DD-PBE0 on HSE06 geometries predicts that a boron self-interstitial in zinc-blende boron nitride (charge +2, spin 1/2, about C3v symmetry, nucleus: B with 3 N at 1.48 Å and 3 B at 1.72 Å, part of the defect and with the most spin) (remark: this charge is never the stable one) has a ¹¹B Fermi contact term A_iso of 58.3 MHz, a b(¹¹B) (A∥ = a + 2b) of 52.4 MHz, a ¹¹B quadrupolar coupling constant CQ of -1.89 MHz and a net unpaired spin inside the atomic Voronoi polyhedron of 0.515 electrons.
DD-PBE0 on HSE06 geometries gives a boron dopant on a carbon site in 4H-silicon carbide (4H polytype, charge 0, spin 1/2, on the quasi-cubic site of C, about C1 symmetry, nucleus: B with 4 Si at 1.92 to 1.99 Å, part of the defect and with the most spin) a ¹¹B Fermi contact term A_iso of 7.54 MHz, a b(¹¹B) (A∥ = a + 2b) of 21.5 MHz, a ¹¹B quadrupolar coupling constant CQ of 1.87 MHz and a net unpaired spin inside the atomic Voronoi polyhedron of 0.300 electrons.